Calculated properties

HSE06 gives SbAsN6 (R3) (+1.5% uniaxial strain along [11-20]) a computed band gap of 1.6 eV.
PET-OMat-S (machine-learned potential) predicts that hexagonal PuCl3 (P63/m) (ε_biax = +1.5% in the (0001) plane) has an energy relative to the unstrained structure of 1.379 meV/atom and a direction-averaged in-plane stress σ_ip (positive for tension) of 0.555 GPa.
LDA predicts that hexagonal ZnYAs (P-6m2) has an electronic DOS in a window of about ±0.2 eV centered on the Fermi energy of 0.148 states/eV per atom.
MACE-MPA-0 (machine-learned potential) predicts that Nb3Cr (Immm) has a G_H of 40.46 GPa, an E_VRH of 113.7 GPa, a ν_VRH of 0.405, a polycrystalline longitudinal sound velocity of 5.492 km s⁻¹, a shear sound speed (polycrystalline) of 2.199 km s⁻¹ and an elastic Debye temperature θ_D of 291.8 K.